DFT results

scalar-relativistic LDA run on an isolated pair of neutral Ar and Cs atoms, lowest electronic state found, relative to the separate atoms (remark: not checked against measurements) finished: potential energy of interaction with the atoms 0.25 Å apart = 10119.4 eV, potential energy of interaction with the atoms 0.3 Å apart = 6633.5 eV, potential energy of interaction with the atoms 0.35 Å apart = 4471.6 eV, potential energy of interaction with the atoms 0.4 Å apart = 3141.5 eV, potential energy of interaction with the atoms 0.45 Å apart = 2289.6 eV, potential energy of interaction with the atoms 0.5 Å apart = 1718.8 eV
r2SCAN+rVV10 run on wurtzite-structure GaN with 41.7% of its cation sites occupied by Sc, fully relaxed, single Ga28Sc20N48 SQS finished: volume per cation = 24.93 Å3, c/a ratio = 1.555, internal parameter u averaged over the cell = 0.3897
harmonic transition-state theory on optB88-vdW//rev-vdW-DF2 run on CH2CCH2* dissociation to CH2CCH* + H* at the (111) surface of molybdenum (remark: the same calculation in rev-vdW-DF2 missed its lab check on barriers) finished: log10 of the forward rate coefficient in s⁻¹ at 200 °C = 9.5, log10 of the forward rate coefficient in s⁻¹ at 300 °C = 10.0, log10 of the forward rate coefficient in s⁻¹ at 400 °C = 10.5, log10 of the reverse reaction rate per site in s⁻¹ at unit coverages and 300 °C = 3.4, log10 of the reactive uptake coefficient per gas-surface collision at T = 300 °C = 0.0
DFT-r2SCAN run on InGaZnO4 quenched into the amorphous state at 270 K ps⁻¹, O atom (bonded to 2 In and 1 Zn; 2.87 Å from the defect) at an O vacancy holding one H (charge +1; as H on metal; the missing O was bonded to 1 In, 1 Ga and 2 Zn; nearest metals Ga at 1.9 Å, Zn at 2.4 Å, Zn at 2.5 Å, In at 2.8 Å and Ga at 3.3 Å) (remark: not checked against measurements; a learned potential made the glass; without the cell's charged background, about 0.2 eV higher per unit of positive charge; with the core hole its sign may differ) finished: initial-state oxygen 1s core-electron binding energy minus its mean value in the film without defects = -0.46 eV, O 1s binding energy shift without final-state effects, relative to the same atom in the absence of the defect = 0.34 eV
RPBE run on InP [F-43m], under [211] uniaxial tensile stress (remark: the same calculation in r2SCAN missed its lab check) finished: ideal tensile strength (first maximum of the true stress) = 9.59 GPa
HISS run on monoclinic HfO2, La_{Hf}-H_{i}, net magnetization 0 μB (q = 0), 1 μB (q = -1) (remark: one charge is never the lowest (negative U); this method missed its lab check) finished: (0/−1) charge transition level above the VBM = 6.35 eV, (0/−1) charge transition level below the CBM = 0.23 eV
B2GP-PLYP-D3(BJ)//ωB97X-D3(BJ) run on gas-phase ion-pair formation e⁻ + BF3(py) → BF2(py)⁺ + F⁻ + e⁻, py: pyridine (remark: not checked against measurements) finished: 0 K thermochemical threshold energy = 8.32 eV
r2SCAN-D4//ωB97X-D3(BJ) run on the gas-phase dissociation BMe2(OSiH3) → BMe(OSiH3) + CH3 (remark: not checked against measurements) finished: dissociation energy at 0 K = 4.03 eV
DFT-r2SCAN run on B2 NiAl [Pm-3m], Li on Ni's site (remark: not checked against measurements) finished: one third of the trace of the isotropic elastic dipole tensor, Tr(P)/3 (positive if the defect expands the lattice) = 2.8 eV
DFT-r2SCAN run on Cu [Fm-3m], stretched along [100] with all other stress components relaxed to a constant 2 GPa hydrostatic tension, stress and strain in excess of their hydrostatic values (remark: past the first instability in r2SCAN) finished: [010] lateral strain at a longitudinal tensile strain of 25.6% = -5.5 %, [010] lateral strain at a longitudinal tensile strain of 26.2% = -5.6 %, [010] lateral strain at a longitudinal tensile strain of 27.5% = -5.6 %, [010] lateral strain at a longitudinal tensile strain of 30% = -5.8 %, [010] lateral strain at a longitudinal tensile strain of 32.5% = -6.0 %, [010] lateral strain at a longitudinal tensile strain of 35% = -6.1 %
DFT (LDA) run on TiO2:Zn (rutile, 1 Zn_Ti + 1 V_O in 8 f.u.), lowest-energy config. found, zero-stress cell, s.g. Cm, ideal-rutile axes a ≤ b, monodomain, const. strain, 0 K (remark: the same calculation in r2SCAN+rVV10 missed its lab check; the cell is polar, so this may be a frozen ferroelectric's response; undoped rutile TiO2 comes out much too soft) finished: differential permittivity along c averaged over fields from −1 to +1 MV/cm = 74.9, induced polarization P_ind at E = 1 MV/cm (along c, stiffer polarity) = 6.31 μC/cm2, stored energy per unit volume at 1 MV/cm applied along c in the stiffer sense = 3.07 J/cm³, ΔPc at 1 MV/cm (E ∥ c, softer sense) = 6.77 μC/cm2, stored energy density W at E = 1 MV/cm (E ∥ c, softer sense) = 3.36 J/cm³
r2SCAN+rVV10//rev-vdW-DF2 run on H2 on Al-terminated γ-TiAl(110) (remark: the same calculation in rev-vdW-DF2 missed its lab check; the slab's lower magnetic state isn't used) finished: adsorption energy, with more negative values meaning stronger binding = -0.04 eV